* triclinic Sn3Ge3Cl16 (P1, #1): rVV10 formation energy -1.03 eV/atom
* SrHI, point defect Se_I in a sheet, 1 in 8: GGA-PBEsol net spin moment of the cell 1 μB
* orthorhombic CaBi2O4 (Fdd2, #43): GGA-PBEsol calculated smallest direct gap 1.464 eV
* tetragonal ScZrTaO6 (P42nm, #102): HSE calculated widest gap near the Fermi level 4.898 eV, calculated gap between filled and empty levels 4.898 eV